{"formula": "NaHf2ZrN4", "sg": "R3m", "xc": "r²SCAN", "shear modulus [GPa]": 107, "modulus of elasticity in tension [GPa]": 263}
{"formula": "Cu6CoO8Cl", "sg": "Fm-3m", "xc": "r2SCAN+U", "shear modulus [GPa]": 53, "modulus of elasticity in tension [GPa]": 144}
{"formula": "Zr2NbC2", "sg": "No. 12", "xc": "r²SCAN", "shear modulus [GPa]": 103, "modulus of elasticity in tension [GPa]": 261}
{"formula": "trirutile CoSb2O6", "xc": "r²SCAN", "shear modulus [GPa]": 98, "modulus of elasticity in tension [GPa]": 252}
{"formula": "MgNi4As2", "sg": "No. 136", "xc": "r²SCAN", "shear modulus [GPa]": 43, "modulus of elasticity in tension [GPa]": 119}
{"formula": "AgCuHgSnS4", "sg": "I-4", "xc": "r2SCAN+rVV10", "shear modulus [GPa]": 18, "modulus of elasticity in tension [GPa]": 48}
{"formula": "SrRh6B4", "sg": "No. 191", "xc": "r²SCAN", "shear modulus [GPa]": 92.8, "modulus of elasticity in tension [GPa]": 240}
{"formula": "Na2ZnIn3", "sg": "No. 8", "xc": "r²SCAN", "shear modulus [GPa]": 14, "modulus of elasticity in tension [GPa]": 36}
{"formula": "Hf6PtC4", "sg": "No. 63", "xc": "r²SCAN", "shear modulus [GPa]": 135, "modulus of elasticity in tension [GPa]": 333}
{"formula": "Cu2MgSiS4", "sg": "I-42m", "xc": "r2SCAN+rVV10", "shear modulus [GPa]": 32, "modulus of elasticity in tension [GPa]": 84}
{"formula": "Fe2B2O5", "sg": "No. 2", "xc": "r2SCAN+U", "shear modulus [GPa]": 42, "modulus of elasticity in tension [GPa]": 115}
{"formula": "ZrNbSi", "sg": "No. 139", "xc": "r²SCAN", "shear modulus [GPa]": 66, "modulus of elasticity in tension [GPa]": 173}